initially bare Si(100), with buckled dimers (p(2×2)), after adding 13.5 F per nm², one impact of a neutral 25 eV Ar atom, incident along the normal, on a line that passes 1.99 Å from F 0.9 Å above the top and 1.23 Å from F 0.2 Å below the top, slab at 0 K, at the moment of the greatest force on the projectile by r2SCAN+rVV10 on r2SCAN geometries (remark: not checked against measurements; one trajectory, not a mean) -> P.E. w.r.t. the resting slab and a non-interacting projectile 5.67 eV
bare (100) face of W, one impact of a neutral 15 eV He atom, incident along the normal, on a line that passes 1.21 Å from W at the top and 1.58 Å from W at the top, slab at 0 K, at the moment of the greatest force on the projectile by r2SCAN+rVV10 on r2SCAN geometries (remark: not checked against measurements; one trajectory, not a mean) -> P.E. w.r.t. the resting slab and a non-interacting projectile 12.65 eV
clean monoclinic HfO₂(1̄11) surface, one impact of a neutral 25 eV He atom, incident along the normal, aimed at a point 0.1 Å from the highest Hf atom, on a line that passes 1.69 Å from O at the top and 0.10 Å from Hf 0.9 Å below the top, slab at 0 K, at the moment of the greatest force on the projectile by PBEsol on r2SCAN geometries (remark: not checked against measurements; one trajectory, not a mean) -> P.E. w.r.t. the resting slab and a non-interacting projectile 23.99 eV
a-SiO₂ surface model carrying 1.4 free OH per square nanometre, one impact of a neutral 15 eV Ar atom, incident along the normal, aimed at a point 0.1 Å from the middle of the widest gap between the top atoms, on a line that passes 0.78 Å from O 3.4 Å below the top and 1.48 Å from Si 3.7 Å below the top, slab at 0 K, at the moment of the greatest force on the projectile by r2SCAN+rVV10 on r2SCAN geometries (remark: not checked against measurements; one trajectory, not a mean; a learned potential made the glass) -> P.E. w.r.t. the resting slab and a non-interacting projectile 5.17 eV
bare (111) face of Pt, one impact of a neutral 6.8 eV Xe atom, incidence angle 45° from the surface normal, impact parameters 1.61 and 1.20 Å to two top-layer Pt atoms, slab at 0 K, at peak force on the projectile by r2SCAN+rVV10 on r2SCAN geometries (remark: not checked against measurements; one trajectory, not a mean) -> P.E. w.r.t. the resting slab and a non-interacting projectile 1.36 eV
(0001) surface of graphite, one impact of a neutral 5 eV Ar atom, incidence angle 60° from the surface normal, impact parameters 1.79 and 1.37 Å to two top-layer C atoms, slab at 0 K, at peak force on the projectile by r²SCAN (remark: not checked against measurements; one trajectory, not a mean) -> P.E. w.r.t. the resting slab and a non-interacting projectile 0.99 eV